First-principles data

monoclinic C17H15IN2O [C2]
functional: r2SCAN+rVV10
minimum C–H interatomic distance: 1.08 Å
minimum C–O interatomic distance: 1.22 Å
minimum C–N interatomic distance: 1.30 Å
shortest C–C distance: 1.38 Å
minimum C–I interatomic distance: 2.10 Å

tetragonal La2MoO6 [I-42m], (1 0 1) surface plane, terminated by La over O, from the bulk band edges
functional: DFT-HSE06
conduction band minimum below the vacuum level: 1.7 eV